HSE06 hybrid DFT predicts that trigonal intermetallic PtAgCuAl5 in #156 (remark: doubtful: it includes the strain energy of another functional's geometry) has an E_form of -0.36 eV per atom.
HSE06 hybrid DFT gives SrAl2S4 in I422 (on the lattice of BaAl2S4) a computed VBM–CBM gap of 4.67 eV.
r2SCAN+rVV10 predicts that Sc4RhNi2Zn in R-3m has an average DOS within approximately ±0.2 eV of the Fermi level of 0.592 states/eV per atom.
RPA@r2SCAN gives tetragonal intermetallic LaYAl2 in #123 (remark: doubtful: it includes the strain energy of another functional's geometry) an E_form of -0.43 eV per atom.
DFT-LDA predicts that cubic Ba2NaO6Br in #225 has a shear modulus (VRH average) of 65.23 GPa, a Young's modulus (Voigt–Reuss–Hill average) of 162.0 GPa, an elastic stiffness coefficient c11 of 192.2 GPa, an elastic stiffness coefficient c12 of 60.44 GPa and an elastic stiffness coefficient c44 of 64.82 GPa.
r2SCAN meta-GGA predicts that orthorhombic Na2TlInCl4 (sodium thallium indium chloride) in #74 (remark: doubtful) has a hole effective mass (harmonic mean over directions) of 1.774 m0.
HSE06 hybrid DFT predicts that monoclinic Ni3AuSn2Sb (nickel gold tin antimonide) in #8 (remark: doubtful: it includes the strain energy of another functional's geometry) has an E_form of -0.20 eV per atom.
r2SCAN meta-GGA predicts that cubic intermetallic AlMo2Mn in #216 (remark: not the ground state) has a total magnetic moment per atom of 0.87 μB/atom.
r2SCAN meta-GGA gives indium nitride (InN) (sheared by +2.25% between the [1-100] and [11-20] axes) (remark: doubtful: the gap is so narrow that the bands may be crossed or inverted) a computed Eg^dir of 0.017 eV. Measurements on unstrained InN (P63mc) find a band gap of 0.7 eV (approximate).
r2SCAN meta-GGA predicts that YRu2GeP in I4mm has an average volume per atom of 16.5 Å³/atom.
DFT-LDA gives orthorhombic MgIr2Se6 (magnesium iridium selenide) in #65 (remark: doubtful: it includes the strain energy of another functional's geometry) an E_form of -0.20 eV per atom.
EAM (force field) gives orthorhombic intermetallic FeAu5 in #65 (remark: not the ground state) an average volume per atom of 16.0 Å³/atom.